Computed values

PBEsol run on ordered Na0.5Li0.5NbSe2 (space group P-3m1, #164), neutral Na monovacancy, 32-atom simulation cell, with respect to the elemental phases finished: formation energy = 1.00 eV
PBEsol run on ordered MgHfSb0.75As0.25 (space group Amm2, #38) finished: volume = 21.8 Å³ per atom
PBEsol run on Y2SbTe (space group R-3m), (11-20) surface, 6.5 Å film finished: theoretical band gap = 0.00 eV
r2SCAN run on Ga3S4 (space group I4_1/amd, #141), Cd atom occupying a Ga lattice site (4-fold site), 1 of 12 replaced finished: lattice constant a = 7.236 Å, lattice constant c = 10.34 Å, mean distance from the doped site to its 4 nearest neighbours = 2.484 Å, change in volume per atom = 1.496 %